Computed values

Formula & Space group & Case & Functional & Remark & Lowest resonance frequency of phonon scattering from scattering phase shifts, sharp and broad resonances alike [THz] \\
\hline
InAs (indium arsenide) & - & Si at the In position, charge +1 & PBEsol (partly with r2SCAN force constants) + T-matrix & not checked against measurements; the defect's scattering is probably a little low; a charged defect's resonance can depend on the cell's size; the host's gap nearly or wholly closes in this functional & 2.4 \\
InP (indium phosphide) & - & C interstitial, neutral, 2 unpaired electrons & HSE06 (partly with r2SCAN force constants) + T-matrix & not checked against measurements; leaves out scattering by the defect's spin or reorientation; rough, as an atom is too loosely held to be harmonic & 1.5 \\
zinc-blende BN & - & Cu interstitial, charge -1 & PBEsol (partly with r2SCAN force constants) + T-matrix & not checked against measurements; the defect's scattering is probably a little low; a charged defect's resonance can depend on the cell's size; from a small supercell, whose images affect the defect strongly & 5.1 \\
4H-SiC & P63mc & Be on C's site, 4H polytype, quasi-cubic (k) C site, charge -2 & PBEsol (partly with r2SCAN force constants) + T-matrix & not checked against measurements; the defect's scattering is probably a little low; a charged defect's resonance can depend on the cell's size; the change in the bonds probably reaches beyond the atoms calculated & 7.7 \\
zinc-blende AlP & - & Na at the Al position, charge -2 & r2SCAN + T-matrix & not checked against measurements; the defect's scattering is probably a little low; a charged defect's resonance can depend on the cell's size & 2.6 \\
Ge & - & substitutional O impurity, charge -2, O relaxed off the site, like an interstitial beside a vacancy & r2SCAN + T-matrix & not checked against measurements; rough, as its electronic state depends on the k-points; rough, as an atom is too loosely held to be harmonic; sensitive to a small gap between the defect's levels & 1.1 \\
rutile SnO2 & - & Ni at the Sn position, neutral & r2SCAN + T-matrix & not checked against measurements & 4.5 \\
ZnSe (zinc selenide) & - & Al at the Zn position, charge +1 & r2SCAN + T-matrix & not checked against measurements; the defect's scattering is probably a little low; a charged defect's resonance can depend on the cell's size & 3.0 \\
cubic diamond (C) & - & substitutional Co impurity, charge -2, 3 unpaired electrons & r2SCAN + T-matrix & not checked against measurements; leaves out scattering by the defect's spin or reorientation & 8.3 \\
zinc-blende Ge0.5Si0.5 & - & La at the Ge position, ordered model, charge -1, La relaxed off the site, like an interstitial beside a vacancy & r2SCAN + T-matrix & not checked against measurements; the real, disordered material conducts heat much less well; rough, as an atom is too loosely held to be harmonic & 0.94 \\
baddeleyite-type HfO2 & - & Mg at the Hf position, charge -2 & HSE06 (partly with r2SCAN force constants) + T-matrix & not checked against measurements; the defect's scattering is probably a little low; a charged defect's resonance can depend on the cell's size; the host's anharmonic force constants fit less well than usual & 4.5 \\
alpha-Ga2O3 & R-3c & Sb on Ga's site, neutral & PBEsol (partly with r2SCAN force constants) + T-matrix & not checked against measurements & 3.0 \\
ZnO (zinc oxide) & - & Fe interstitial, charge +3, 5 unpaired electrons & PBEsol (partly with r2SCAN force constants) + T-matrix & not checked against measurements; the defect's scattering is probably a little low; a charged defect's resonance can depend on the cell's size; leaves out scattering by the defect's spin or reorientation & 1.9 \\
AlSb & F-43m & Na on Al's site, charge -2 & PBEsol (partly with r2SCAN force constants) + T-matrix & not checked against measurements; the defect's scattering is probably a little low; a charged defect's resonance can depend on the cell's size; rough, as an atom is too loosely held to be harmonic & 0.78 \\